[r²SCAN] GaN [P63mc], recoiling Ga atom, wurtzite structure, bonded to 4 N, 192-atom cell at 0 K, kicked about 3° off [0001], 3° from pointing at a bonded neighbour, on a line that passes 0.1 Å from the N atom 1.9 Å ahead, one trajectory after a recoil of 42.8 eV (remark: not checked against measurements): highest potential energy of any trajectory frame, referenced to the ideal crystal = 33.27 eV
[r²SCAN molecular dynamics] InGaAs2, gallium recoil atom, CuAu-type ordered zincblende, As_4 first-neighbour shell, 144 atoms, T = 0 K, direction about 3° from [111] and 5° to the closest bond, passing 0.2 Å from the As atom 2.5 Å ahead, one MD run with a 13.1 eV recoil: E_pot(t = 6.78 fs) − E_pot(perfect crystal) = 1.06 eV, E_pot(t = 8.73 fs) − E_pot(perfect crystal) = 1.95 eV, E_pot(t = 12.93 fs) − E_pot(perfect crystal) = 4.90 eV, E_pot(t = 18.32 fs) − E_pot(perfect crystal) = 7.72 eV, E_pot(t = 27.07 fs) − E_pot(perfect crystal) = 3.59 eV, E_pot(t = 38.35 fs) − E_pot(perfect crystal) = 2.52 eV
[r²SCAN molecular dynamics] hafnia, oxygen recoil atom, baddeleyite-type monoclinic cell, a < b < c, β = 99°, recoil atom bonded to 3 Hf, 192-atom supercell at 0 K, PKA direction [-0.48 0.21 1], 46° off the direction to a bonded neighbour, impact parameter 1.1 Å to the O atom 2.5 Å ahead, single trajectory, PKA energy 88.7 eV (remark: the pseudopotentials are a few % off in the closest collision): E_pot(t = 313.81 fs) − E_pot(perfect crystal) = 30.70 eV, E_pot(t = 469.51 fs) − E_pot(perfect crystal) = 25.91 eV, E_pot(t = 702 fs) − E_pot(perfect crystal) = 16.78 eV
[r²SCAN molecular dynamics] Si2N2O, recoiling N atom, sinoite structure, axes c < b < a, bonded to 3 Si, 200-atom cell at 0 K, kicked along [-0.36 -1 0.1], 69° from pointing at a bonded neighbour, on a line that passes 0.2 Å from the O atom 4.1 Å ahead, one trajectory after a recoil of 17.2 eV: E_pot(t = 2.92 fs) − E_pot(perfect crystal) = 1.49 eV, E_pot(t = 3.66 fs) − E_pot(perfect crystal) = 2.11 eV, E_pot(t = 5.15 fs) − E_pot(perfect crystal) = 3.42 eV, E_pot(t = 8.31 fs) − E_pot(perfect crystal) = 6.25 eV, E_pot(t = 11.83 fs) − E_pot(perfect crystal) = 9.17 eV, E_pot(t = 17.13 fs) − E_pot(perfect crystal) = 11.85 eV